Calculated properties

crystal  space group  functional  result
hexagonal YAgSn intermetallic  P6_3mc  r²SCAN  11 component of the elastic stiffness tensor in Voigt notation 146 GPa; 12 component of the elastic stiffness tensor in Voigt notation 69.2 GPa; 13 component of the elastic stiffness tensor in Voigt notation 40.2 GPa; 33 component of the elastic stiffness tensor in Voigt notation 119 GPa; 44 component of the elastic stiffness tensor in Voigt notation 52.7 GPa
orthorhombic MoIr2Al8 intermetallic  Immm  r²SCAN  44 component of the elastic stiffness tensor in Voigt notation 124 GPa; 55 component of the elastic stiffness tensor in Voigt notation 119 GPa; 66 component of the elastic stiffness tensor in Voigt notation 89.1 GPa
orthorhombic AuZn2 intermetallic  Cmcm  r²SCAN  11 component of the elastic stiffness tensor in Voigt notation 192 GPa; 12 component of the elastic stiffness tensor in Voigt notation 94.5 GPa; 13 component of the elastic stiffness tensor in Voigt notation 111 GPa; 22 component of the elastic stiffness tensor in Voigt notation 136 GPa; 23 component of the elastic stiffness tensor in Voigt notation 90.8 GPa; 33 component of the elastic stiffness tensor in Voigt notation 161 GPa
C8H10Mn3N8O10  P21/c  r2SCAN+rVV10  46 component of the elastic stiffness tensor in Voigt notation 6.3 GPa